Simulation summary

ordered TiSi0.625Ge0.375 in Pm, monoclinic, +1% biaxial strain in the (001) plane by DFT (PBEsol) → density of states within about 0.4 eV of the Fermi energy 0.605 states/eV per atom, strain energy per atom 1.737 meV/atom, mean in-plane normal stress in the tension-positive convention 1.670 GPa
Nb2WMoS8 in P-6m2, hexagonal, +1% uniaxial strain along [11-20], other dimensions held by r2SCAN+rVV10 (remark: doubtful) → density of states within about 0.4 eV of the Fermi energy 0.347 states/eV per atom
Co3NiSb3As5 in Pm by AM05 → density of states within about 0.4 eV of the Fermi energy 0.406 states/eV per atom
Ag3Al3N2F6 in P-4m2, tetragonal, at 8 GPa by DFT-LDA → density of states within about 0.4 eV of the Fermi energy 0.176 states/eV per atom
TiV2NbO8 in Pmmm, orthorhombic, at 20 GPa by DFT (PBE) → density of states within about 0.4 eV of the Fermi energy 0.447 states/eV per atom, spin polarisation near the Fermi level 77.99 %, maximum spin magnetic moment on a single atom 1.153 μ_B
WMo2VS8 in Pmm2, orthorhombic, -2.25% biaxial strain in the (100) plane by DFT (PBE) → density of states within about 0.4 eV of the Fermi energy 0.243 states/eV per atom
LaPbAlNbO6 in I-4m2, tetragonal by DFT (PBE) (remark: doubtful) → density of states within about 0.4 eV of the Fermi energy 0.399 states/eV per atom
CoNi2Al3 in P4/mmm, tetragonal, +2% biaxial strain in the (001) plane by DFT-LDA → density of states within about 0.4 eV of the Fermi energy 0.495 states/eV per atom, spin polarisation near the Fermi level 2.24 %, maximum spin magnetic moment on a single atom 0.208 μ_B, strain energy per atom 5.322 meV/atom, mean in-plane normal stress in the tension-positive convention 3.957 GPa
HfTa5C6 in P-3m1, trigonal by r2SCAN meta-GGA → density of states within about 0.4 eV of the Fermi energy 0.283 states/eV per atom
Sn4PtSe10 in P-3m1, trigonal, +3% uniaxial strain along [11-20] by rev-vdW-DF2 → density of states within about 0.4 eV of the Fermi energy 0.189 states/eV per atom, strain energy per atom 5.568 meV/atom, longitudinal stress in uniaxial tension (+) or compression (−) 2.352 GPa
AuAg2CuIn12 in Pmm2, orthorhombic, at 0.5 GPa by LDA+SOC → density of states within about 0.4 eV of the Fermi energy 0.354 states/eV per atom
Fe2AsSb in Amm2, +1% biaxial strain in the (001) plane by DFT (PBEsol) → density of states within about 0.4 eV of the Fermi energy 0.984 states/eV per atom, spin polarisation near the Fermi level -39.34 %, maximum spin magnetic moment on a single atom 1.250 μ_B, strain energy per atom 2.226 meV/atom, mean in-plane normal stress in the tension-positive convention 2.162 GPa